Computed values

| formula | symmetry | case | functional | remark | result |
|---|---|---|---|---|---|
| (Be + W)-doped rutile TiO<sub>2</sub> (16-f.u. cell, Ti sites substituted with 1 Be and 1 W) | - | most stable configuration found, cell and ions fully relaxed, P1 symmetry, ideal rutile axes (a ≤ b) | DFT-PBEsol | the same calculation in r2SCAN+rVV10 missed its lab check; the rutile cell is partly reconstructed; the rutile cell can't hold a distortion that may lower it; the cell is polar, so this may be a frozen ferroelectric's response; undoped rutile TiO2 comes out much too soft | soft-mode frequency along a 67 cm-1; soft-mode frequency along b 77 cm-1; soft-mode frequency along c 61 cm-1; soft-mode share of the ionic permittivity along a 0.10; soft-mode share of the ionic permittivity along b 0.13; soft-mode share of the ionic permittivity along c 0.55 |
| vacancy-compensated Gd-doped Pca2₁ Hf<sub>0.5</sub>Zr<sub>0.5</sub>O<sub>2</sub>, Gd on 6.25% of cation sites and vacancies on 1.56% of O sites | - | biaxially strained (+2%) (001) film, single Hf<sub>15</sub>Zr<sub>15</sub>Gd<sub>2</sub>O<sub>63</sub> SQS, coherent polarization reversal through the tetragonal structure | DFT-r2SCAN | not checked against measurements; the tetragonal structure is no minimum here, so the path may pass by others | switching barrier 37.8 meV per formula unit; energy of the reversed state relative to the start, with the dopants left in place 18.7 meV per formula unit; spontaneous polarization (half the charge switched along c) 38.6 μC/cm² |
| hydroxylated (101) face of α-cristobalite SiO<sub>2</sub> with 4.9 OH nm⁻² present as single silanols | - | band of the Si-O stretch of O bonded to Si and Zr (mixed with the Zr-O stretch of O bonded to Si and Zr; one mode per cell) at the reacting site after the step Zr-O-H* + HfCl4 → Zr-O-HfCl3* + HCl (earlier: ZrCl4 binds at O-H and loses Cl as HCl, then H2O replaces the grafted group's Cl with OH, releasing HCl (three times)), simulation cell of 1.6 nm² | rev-vdW-DF2 | not checked against measurements; the product may have lower forms | infrared intensity (per cell, field normal to the surface) 380 km/mol |
| α-alumina | R-3c, #167 | interstitial W atom, total spin moment of 2 μB in the +2 charge state and 1 μB in the +1 charge state | HISS | such barriers missed their lab check, and real ones can be far lower | Marcus capture barrier (electron capture at charge +2) 0.91 eV |
| adsorbed SiH<sub>3</sub>OCH<sub>3</sub> on the silicon-terminated (210) surface of HfSi (indexed with b < c < a) | - | - | r2SCAN+rVV10//rev-vdW-DF2 | the same calculation in rev-vdW-DF2 missed its lab check | adsorption energy (negative if bound) -1.79 eV; formation energy (against CH4(g), H2O(g), SiH4(g) and H2(g)) -1.23 eV |
| Sb2Te3 | - | recoiling Te atom, tetradymite structure, bonded to 6 Sb, 140-atom cell at 0 K, at r2SCAN+rVV10's lattice, kicked about 3° off [10-10], 36° from pointing at a bonded neighbour, on a line that passes 1.9 Å from the Sb atom 2.6 Å ahead, one trajectory after a recoil of 10.9 eV | r2SCAN molecular dynamics | - | kinetic energy of the struck atom (at 883.09 fs) 0.28 eV |
| Cl-covered monoclinic HfO<sub>2</sub>(-111), 9.2 Cl atoms/nm² | - | ligand transfer Cl* + HBr → Br* + HCl, which hands Br to a top Hf atom (originally bonded to 4 O and 3 Cl), cell area 1.31 nm² | rev-vdW-DF2//r2SCAN+rVV10 | not checked against measurements; a far lower form of the product probably exists; includes the strain of a crowded layer | reaction energy (from the separated reactants to the separated products) 0.06 eV; reaction energy (from the separated reactants to the adsorbed products, before desorption) -0.16 eV; desorption energy of the gaseous product 0.22 eV |
| short-circuited TiN(111)/Hf<sub>0.5</sub>Zr<sub>0.5</sub>O<sub>2</sub>(001)/TiN(111) capacitor with a polar Pca2_1 film and Ti-terminated electrodes | - | 8 cation planes thick, ordered alloy, rock-salt TiN strained to fit the film, single domain, polarization counted from cubic fluorite, with Ga in place of all the outermost cations and 1/2 O removed for each outermost cation at its top interface, at the top electrode | spin-polarized r2SCAN+rVV10 on geometries relaxed without spin | the same calculation in r2SCAN+rVV10 missed its lab check; an interface reacted; includes any change in the interface's bonding | change in the electron barrier on polarization switching (pointing away from the electrode minus toward it) 0.54 eV |
| baddeleyite (zirconia) | - | Y replacing Zr paired with Ta replacing Zr, charge -1, spin 1/2, about C1 symmetry, nucleus: O with 1 Ta at 2.03 Å and 2 Zr at 2.09 to 2.15 Å, 2.03 Å from the atom with the most spin | DD-PBE0 on HSE06 geometries | - | isotropic ¹⁷O hyperfine coupling a 3.96 MHz; axial ¹⁷O hyperfine coupling b (A∥ = a + 2b) -2.68 MHz; quadrupole coupling eQVzz/h of ¹⁷O -1.62 MHz; net spin on the atom (in its Voronoi cell) 0.031 electrons |
| wurtzite gallium nitride | P6<sub>3</sub>mc, #186 | N-site vacancy paired with S replacing N, charge +1, spin 1/2, about C1 symmetry, nucleus: Ga with 3 N at 1.93 to 1.98 Å, 3.09 Å from the atom with the most spin | PBEsol on HSE06 geometries | - | quadrupole coupling eQVzz/h of ⁶⁹Ga 33.4 MHz; net spin on the atom (in its Voronoi cell) 0.150 electrons |
| Mn at the coincidence interface of Ir(111) with TiN(001) | - | substituting on the most compressed Ir site, one solute atom per 1.02 nm², matched at 16:11 surface cells, rotated by 4.3°, TiN strained by 3.6% and 0.3% | DFT-r2SCAN | not checked against measurements; an idealized interface, with no sites tried inside the TiN | segregation energy from a substitutional site in bulk Ir (negative if bound) -0.13 eV |
| vacuum-separated HfO<sub>2</sub> (111) slab containing 6 cation layers and constructed from the monoclinic structure (space group P21/c) | - | bare slab, 2 La_Hf + 1 V_O per 49 Å² cell, La in the 2nd cation layer | LDA on r2SCAN+rVV10 geometries | not checked against measurements | solution energy (taking up hexagonal La2O3 and giving off monoclinic HfO2) 0.139 eV per La; change on doping in the vacuum-level step (face near the dopants minus far face) -0.80 eV |
| Al(hfac)(CH3) adsorbed on Al/Cu-terminated θ-CuAl2(101) | - | hfac: hexafluoroacetylacetonate | optB88-vdW//rev-vdW-DF2 | the same calculation in rev-vdW-DF2 missed its lab check | formation energy (against Al(s), CH4(g), H2O(g), HF(g) and H2(g)) 6.13 eV |
| WN (tungsten mononitride) | Pm-3m, #221 | interstitial Ca atom | RPBE on r2SCAN geometries | not checked against measurements | solution energy (against bulk Ca) 1.15 eV |
| exit-channel complex of the gas-phase Ir(CH<sub>3</sub>)<sub>3</sub>F<sub>3</sub> + Al(CH<sub>3</sub>)<sub>3</sub> → Ir(CH<sub>3</sub>)<sub>4</sub>F<sub>2</sub> + Al(CH<sub>3</sub>)<sub>2</sub>F ligand exchange | - | 2S+1 = 2 | ωB97X-D3(BJ) | - | Al-F distance (bond that the reaction forms) 1.79 Å; Al-F Mayer bond order (bond that the reaction forms) 0.66 |
| AlSb (space group F-43m) doped with Mg to 1.1×10²¹ cm⁻³ (6.25% substitution of Al) | - | periodic doping, neutral charge state, lattice vectors held at pristine r2SCAN+rVV10 values, SOC off | LAK on r2SCAN geometries | not checked against measurements | shift of the valence band edge on doping (aligned at the host's cores) 0.111 eV; spectral weight kept by the valence band edge 95 %; share of the valence band edge on Mg 0.8 %; shift of the conduction band edge on doping (aligned at the host's cores) 0.089 eV; spectral weight kept by the conduction band edge 98 %; share of the conduction band edge on Mg 0.7 % |
| monoclinic gallium oxide | - | K replacing Ga, Ga site surrounded by 4 O atoms averaging 1.84 Å away, m<sub>tot</sub>(q = +2) = 4 μB, m<sub>tot</sub>(q = +1) = 3 μB, q = +1 not in its ground-state configuration | HISS | the same atoms are lower as another defect; the spin is unsure; such values missed their lab check | vertical emission energy if radiative (electron capture at charge +2) 3.09 eV |
| interstitially incorporated Nb in amorphous Ta<sub>50</sub>Si<sub>20</sub>N<sub>30</sub> | - | largest interstitial voids as initial sites, relaxed, arithmetic mean over sites | RPBE on r2SCAN geometries | the same calculation in r2SCAN missed its lab check; a learned potential made the glass; an estimate, as the glass settled further at some sites; single hops understate the barrier to diffusion | solution energy at the easiest hop's saddle (against bulk Nb) 1.67 eV |
| self-trapped holes (a peroxide at charge +2) in amorphous InGaZnO4 (cooled at 270 K/ps) | - | on atoms within a few Å of an O site at the top of the valence band, originally bonded to Zn at 1.94 Å, Zn at 1.99 Å, Zn at 2.00 Å, In at 2.22 Å, Fermi level at the conduction band minimum, against the perfect film | DD-PBE0 | a learned potential made the glass; not checked against measurements, and a related check on crystals missed; one site in one model | formation energy (charge +2) 3.38 eV |
| a-InGaZnO (In:Ga:Zn = 2:3:1) | - | In atom (with a share of the trapped electrons; neighbours O at 2.12, 2.18, 2.25 and 2.54 Å; nearest metal Zn at 3.33 Å; 2.82 Å from the defect) at interstitial H (charge -1; as a hydroxyl; nearest metals Ga at 2.3 Å, In at 2.7 Å, In at 2.8 Å, In at 3.1 Å and Ga at 3.2 Å) | HSE06 on r2SCAN geometries | such values missed their lab check, which had only other elements; a learned potential made the glass; it may ionize in a larger cell; metals trap two of the electrons, and in HSE06 such forms are almost never as stable as charge +1; the sign means little, as η is near 1 | quadrupole coupling C_Q of ¹¹⁵In 222 MHz; field-gradient asymmetry η 0.97 |
| CH<sub>3</sub>OH* + Cl* → CH<sub>3</sub>O* + HCl* on Mo(110) (5.3 Cl/nm² precoverage) | - | A = 1.12 nm² | RPBE//rev-vdW-DF2 | an adsorbed state may be short-lived; the layer rearranges into a higher form than its reference, and a lower one may exist | reverse activation barrier from the separately adsorbed products 0.19 eV |
| AlH(CH<sub>3</sub>)<sub>2</sub>(ads) → AlH(CH<sub>3</sub>)(ads) + CH<sub>3</sub>(ads) on RuAl(100) (Al termination, Ru precoverage 22.3 nm⁻²) | - | A = 1.07 nm² | harmonic transition-state theory on r2SCAN+rVV10//rev-vdW-DF2 | the same calculation in rev-vdW-DF2 missed its lab check on clean surfaces' barriers; a bond is so stretched that an adsorbate may be little more than its pieces; the program warned about an electronic state; an adsorbed state may be short-lived; it may split as it lands; the layer has a lower arrangement that the search missed; the layer is metastable; further bonds break past the saddle | log10 of the forward rate constant in s⁻¹ (200 °C) 11.7; log10 of the forward rate constant in s⁻¹ (300 °C) 11.9; log10 of the forward rate constant in s⁻¹ (400 °C) 12.1 |
| bare Cu(100) | - | Hf atom (bonded to 3 N and 5 C) of intact adsorbed HfCp(NMe2)3, coverage 0.99 per nm² | PBEsol ΔSCF on r2SCAN+rVV10 geometries | its lab check passed, but had no case like this; its calibration, in a metal, may not carry over; less sure for a transition metal in a compound | core-level Hf 4f7/2 binding energy (from the Fermi level, calibrated to one measured line) 16.07 eV |
| ordered In<sub>0.5</sub>Ga<sub>0.5</sub>As | - | primary knock-on arsenic atom, zinc blende with CuAu ordering, recoil atom bonded to 2 Ga and 2 In, 144-atom cell, T = 0 K, recoil about 3° off [111], 70° away from the closest nearest-neighbour bond direction, passing 2.2 Å from the As atom 3.3 Å ahead, one MD trajectory, recoil energy 9.95 eV | r2SCAN molecular dynamics | - | kinetic energy of the struck atom (at 60.95 fs) 2.37 eV; kinetic energy of the struck atom (at 90.76 fs) 0.58 eV; kinetic energy of the struck atom (at 135.76 fs) 0.10 eV; kinetic energy of the struck atom (at 203.26 fs) 0.02 eV; kinetic energy of the struck atom (at 300.76 fs) 0.02 eV |
| the reaction Ti(cyclo[CCHCHCHCH])* → Ti* + cyclo[CCHCHCHCH]* on Al-terminated γ-TiAl(110) precovered with 15.3 Al per nm² | - | 1.37 nm² cell | r2SCAN+rVV10//rev-vdW-DF2 | the same calculation in rev-vdW-DF2 missed its lab check on clean surfaces' barriers; the surface itself rearranges; the layer rearranges into a higher form than its reference, and a lower one may exist; the barrier may be far too high, as the path may not begin at the reactant's lowest pose; the energy of spin polarization is rev-vdW-DF2's; only an estimate, as no saddle converged; the slab's lower magnetic state isn't used | activation barrier from the adsorbed reactant 2.18 eV |
| ordered Sc<sub>0.125</sub>Al<sub>0.875</sub>N | Cm, #8 | Sr replacing Al, ordered alloy, Wyckoff position 2a, coordinated by 4 N at an average distance of 1.91 Å | DFT-r2SCAN | - | distance from the Sr atom to its nearest neighbour, N (charge 0) 2.30 Å; displacement of the Sr atom from the lattice site (charge 0) 0.16 Å; distance from the Sr atom to its nearest neighbour, N (charge -1) 2.31 Å; displacement of the Sr atom from the lattice site (charge -1) 0.05 Å |
| amorphous In-Ga-Zn oxide (In:Ga:Zn = 2:1:2) | - | O atom (bonded to 1 In, 2 Ga and 1 Zn; 2.95 Å from the defect) at an O vacancy with one H 2.3 Å away (charge -1; as H on metal; the missing O was bonded to 2 In and 1 Zn; the metals nearest to the vacant site are In at 1.6 Å, In at 1.8 Å, Zn at 2.3 Å, Zn at 2.8 Å and Zn at 3.3 Å) | LAK on r2SCAN geometries | such values missed their lab check; a learned potential made the glass; metals trap two of the electrons, and in HSE06 such forms are almost never as stable as charge +1 | quadrupole coupling C_Q of ¹⁷O -2.05 MHz |
| monolayer In<sub>2</sub>Te<sub>3</sub> in the α-In<sub>2</sub>Se<sub>3</sub> structure | - | in a form with sixfold metals and the middle anion off-centre, on the polar form's lattice | DFT-r2SCAN | not checked against measurements | energy relative to the polar form 94.39 meV per 5-atom cell |
| a-InGaO (In:Ga = 1:2) | - | Ga atom (neighbours O at 1.89, 1.91, 1.92, 1.98 and 1.99 Å; nearest metal Ga at 2.94 Å), quenched sample no. 6, free of defects | DFT-r2SCAN | not checked against measurements; a learned potential made the glass | initial-state Ga 1s binding-energy shift (relative to its element's mean in the defect-free film) -0.53 eV |
| 4H-SiC | P63mc | interstitial C next to interstitial C, net spin 1 μB at charge +1 and 0 μB at charge 0 | DFT-r2SCAN | this method missed its lab check | transition level above valence band (+1/0) 0.52 eV; transition level below conduction band (+1/0) 2.09 eV |
| Ir-Ta compound Ir<sub>3</sub>Ta | Pm-3m, #221 | L1₂ structure | DFT-r2SCAN | - | Bader charge of Ir (on the site beside 8 Ir and 4 Ta) -0.59 e; Bader charge of Ta (on the site beside 12 Ir) 1.77 e |
| wurtzite aluminum nitride | P6<sub>3</sub>mc, #186 | K replacing Al, total spin moment of 0 μB in the +2 charge state and 1 μB in the +1 charge state | DFT-HSE06 | the spin is unsure; may be a broken-symmetry spin state | transition level above valence band (+2/+1) 0.62 eV; transition level below conduction band (+2/+1) 4.97 eV |